DFT results

Nb$_4$N$_3$ (space group #139), vacancy-assisted Zr migration, occupying the Nb lattice site, associated with a missing Nb atom by r2SCAN -> Bader charge on Zr at the saddle point 1.53 e, local magnetic moment on Zr in the transition state 0 μB, saddle-point relaxation volume 1.2 Å3, shortest Zr-N interatomic distance at the saddle point 2.17 Å, shortest Zr-Nb interatomic distance at the saddle point 2.82 Å
Zr on Ta's site in amorphous Ta4N, mean over sites by r2SCAN (remark: a learned potential made the glass) -> q$_{Bader}$(Zr) 1.15 e, QTAIM atomic volume of Zr 14.3 Å3, Zr magnetic moment 0 μB, nearest-neighbour distance from Zr 2.19 Å